First-principles data

[LDA] GaGeSe (space group R-3m), atomically thin sheet, layer count 2: E_vac − E_VBM = 5.07 eV
[HSE12s] Mn2Fe2PtNi (space group Amm2): calculated bandgap energy = 0.00 eV
[HSE] HfPt2Pb (space group P4/mmm): calculated bandgap energy = 0.00 eV
[GGA-PBEsol] half-Heusler MgCuSb (space group F-43m): E_f = -0.29 eV/atom
[GGA-PBEsol] Rb2KTcO4 (space group I-4): elastic constant C33 = 27.35 GPa, elastic constant C44 = 10.32 GPa, ν_H = 0.333, longitudinal acoustic velocity (polycrystalline average) = 3.462 km s⁻¹, transverse sound velocity v_t of the polycrystalline aggregate = 1.731 km s⁻¹, θ_D^el = 213.4 K
[HSE] Ag5Ga4 (space group I4/mmm), (100) slab, 9.9 Å thick film: calculated bandgap energy = 0.00 eV
[TM] HfSn2S3Se3, neutral Sn antisite on the S site (next to 3 Sn) in a sheet, 27-atom supercell (remark: doubtful): E_vac − E_VBM = 5.53 eV
[PBEsol+D3] Ba2CaB2S6 (space group C2/m), (100) surface, 14.9 Å film (remark: doubtful: it includes the strain energy of another functional's geometry): γ_surf = 0.67 J/m2
[WC] Ca3Pd9B2Sn (space group P-3m1), substitutional Zr on the Ca site (12-fold site), on 1 of 6 sublattice sites: N(E) within ~0.4 eV of E_F = 0.353 states/eV per atom
[r²SCAN] SrCuNiF6 (space group C2), neutral Cu self-interstitial, 27-atom supercell (remark: doubtful: the result may have an error that comes from the set-up or the analysis): max. displacement of host atoms = 2.026 Å
[vdW-DF-C09] MgZnGeSiO6 (space group Cc): average electron effective mass = 0.38 m_e
[HSE] Mo2C (space group I4/mcm): calculated bandgap energy = 0.00 eV [experiment: Mo2C (hexagonal, L'3 type, P63/mmc): band gap 0 eV (a metal, no gap)]
[r2SCAN+SOC] NbW2 (space group P-3m1), neutral W monovacancy (next to 3 Nb and 5 W), 36-atom supercell: N(E) within ~0.4 eV of E_F = 0.569 states/eV per atom
[GGA-PBEsol] AlPt27Pd4 (space group Pm-3m): N(E) within ~0.4 eV of E_F = 1.370 states/eV per atom
[HSE] YCuIn (space group P-62m) (remark: doubtful): N(E) within ~0.2 eV of E_F = 0.347 states/eV per atom
[PBE0] Pb8S5Se3 (space group Cm), Sb substituting for Se (site 3 of 3), 16.7% Sb (remark: doubtful: differences from other cells or methods may come from unequal k-meshes, smearings or other settings): calculated widest band gap in the vicinity of the Fermi level = 0.685 eV